Computed values

| Crystal | Symmetry | Case | Method | Remark | Result |
|---|---|---|---|---|---|
| fluorite-type CoSi2(111) slab | Fm-3m, No. 225 | 9.2 Å thin film | PBEsol | - | near-Fermi-level density of states (DOS, window half-width ≈ 0.2 eV) 0.660 states/eV per atom |
| La-Cu-Sn compound LaCu2Sn2 | P4/nmm, No. 129 | (100) surface, 4.5 Å thin film | PBE | doubtful | near-Fermi-level density of states (DOS, window half-width ≈ 0.2 eV) 0.358 states/eV per atom |
| B2 CoFe(110) slab | Pm-3m, No. 221 | 8.0 Å thin film | PBE | - | near-Fermi-level density of states (DOS, window half-width ≈ 0.2 eV) 0.680 states/eV per atom; spin polarization around the Fermi energy -53.83 %; highest spin moment of any atom 2.899 μB |
| Ni3Sb | Pmmn | (100) surface, 4.3 Å film | PBE | doubtful | near-Fermi-level density of states (DOS, window half-width ≈ 0.2 eV) 1.135 states/eV per atom |